Computed values

| compound | symmetry | system | theory | E_form [eV] |
|---|---|---|---|---|
| orthorhombic Pd2NiTc3 | Pmmn | V_Ni^0 defect, under nickel-rich conditions | r2SCAN | 2.04 |